Formula, Space group, Case, Theory, Remark, Result
pyrite-type tin dioxide, -, +3.38% [110]/[001] shear strain, HSE06 hybrid DFT, doubtful, direction-averaged hole mass mh (harmonic mean) 1.880 m0
La2TaNbO8, P-1, -, MACE-MPA-0 (machine-learned potential), -, V/N 14.1 Å^3/atom